First-principles data

r2SCAN+rVV10 predicts that C10H14Cl6Ga2S2 in C2/c has an electrons per atom (filled shells, Ga 4s) of 0.9, a band centre from the valence band top (filled shells, Ga 4s) of -8.07 eV, an electrons per atom (filled shells, Ga 4p) of 1.5, an electrons per atom (filled shells, C 2p) of 3.2, an electrons per atom (filled shells, H 1s) of 0.6 and a band centre from the valence band top (filled shells, H 1s) of -4.96 eV. r2SCAN gives La2YCu2Al7 in R-3m a states at the Fermi level of 0.39 per eV per atom. r2SCAN gives Cs2RbRuO4 in C2, #5 an electrons per atom (filled shells, O 2p) of 5.0 and a band centre from the valence band top (filled shells, O 2p) of -3.93 eV. r2SCAN+rVV10 predicts that C22H18Cl2N2Pd in P-1, #2 has a hole mass (at 15° from [1−11]) of 10 m_e, a hole mass (at 12° from b) of 27 m_e and a hole mass (at 27° from [10−1]) of 39 m_e.